Calculated properties

We ran r2SCAN+rVV10//rev-vdW-DF2 on H2O* + O* → 2 OH* on the Si-terminated Mo3Si(110) surface (remark: not checked against measurements) and found that its energy of reaction with all species adsorbed separately is -0.36 eV. When the reaction Ti(N(CH3)2)2(NH3)Cl* → Ti(N(CH3)2)2(HCl)(NH2)* on N/Ti-terminated TiN(100) is calculated with RPBE//rev-vdW-DF2 (remark: this method puts whole depositions too far uphill), the energy of reaction with all species adsorbed separately is 1.64 eV.